First-principles data

LDA + Kubo-Greenwood on PBEsol geometries predicts that randomly distributed Rh vacancies in RhAl (Pm-3m, No. 221) (concentration 24% on the rhodium sublattice, 11.8 per 100 sites overall, frozen ions, orientationally averaged) (remark: not checked against measurements) has an electrical resistivity in the T → 0 limit of 99.6 uOhm cm and a specific residual resistivity of the defects ρ0/c of 8.4 μΩ cm per % of sites.

PBEsol + Kubo-Greenwood predicts that a random distribution of interstitial carbon in CoSi (P2_13, No. 198) (3.1 defects per 100 lattice sites, static lattice, directionally averaged) (remark: not checked against measurements; unreliable and perhaps mostly an artifact, as the method gives even the perfect crystal a sizable resistivity; the host has few or slow carriers, so it may be off severalfold; the interstitials may not be on their most stable site; another site could change it twofold or more) has an electrical resistivity in the T → 0 limit of 399 uOhm cm and a specific residual resistivity of the defects ρ0/c of 130 μΩ cm per % of sites.